| Crystal | Symmetry | System | Functional | Remark | Result |
|---|---|---|---|---|---|
| CoNiSi | F-43m, no. 216 | - | DFT (PBE) | - | density of states within about 0.2 eV of the Fermi level 1.468 states/eV per atom; mean Fermi velocity 2.017 10⁵ m/s; spin polarisation near the Fermi level -64.42 %; largest spin moment on one atom 1.297 μB |
| FeCo7 | P4/mmm, no. 123 | - | DFT (PBEsol) | - | density of states within about 0.2 eV of the Fermi level 1.109 states/eV per atom; spin polarisation near the Fermi level -64.55 %; largest spin moment on one atom 2.534 μB |
| TiZr2NbSi4 | Pmmm | - | optB86b-vdW | - | density of states within about 0.2 eV of the Fermi level 0.527 states/eV per atom |
| MoGeSi | I4mm, no. 107 | biaxially strained by +1.6% in the (001) plane | RPBE | doubtful: the average over energy may be far from the value at the Fermi level itself, and can even change the other way | density of states within about 0.2 eV of the Fermi level 0.137 states/eV per atom |
| Hg6PBi | P-6m2, no. 187 | - | PBE+D3(BJ) | - | density of states within about 0.2 eV of the Fermi level 0.481 states/eV per atom |
| VPtS2Se2 | P-3m1, no. 164 | - | rev-vdW-DF2 | - | density of states within about 0.2 eV of the Fermi level 0.516 states/eV per atom; spin polarisation near the Fermi level 72.20 %; largest spin moment on one atom 1.320 μB |
| CoVS4 | Cmmm, no. 65 | - | r2SCAN meta-GGA | - | density of states within about 0.2 eV of the Fermi level 0.570 states/eV per atom |
| C15 YIr2 | Fd-3m, no. 227 | (001) plane strained biaxially by +1%, remaining dimensions unchanged | DFT (PBE) | - | density of states within about 0.2 eV of the Fermi level 0.618 states/eV per atom |
| Ag2Bi | P6/mmm, no. 191 | - | DFT (PBE) | - | density of states within about 0.2 eV of the Fermi level 0.412 states/eV per atom; mean Fermi velocity 8.488 10⁵ m/s |
| GeS | P63/mmc | - | r2SCAN meta-GGA | - | density of states within about 0.2 eV of the Fermi level 0.117 states/eV per atom; energy relative to the rocksalt structure 103.6 meV/atom |
| Ba2GaPO6 | Pmm2, no. 25 | in the Ba2GaVO6 lattice | WC | doubtful | density of states within about 0.2 eV of the Fermi level 0.063 states/eV per atom |
| AuIn2 | R3m, no. 160 | under uniaxial strain of +1.5% in the [0001] direction | DFT (PBE) | - | density of states within about 0.2 eV of the Fermi level 0.437 states/eV per atom; mean Fermi velocity 10.53 10⁵ m/s; energy relative to the unstrained cell 0.483 meV/atom; uniaxial stress, positive in tension 0.212 GPa |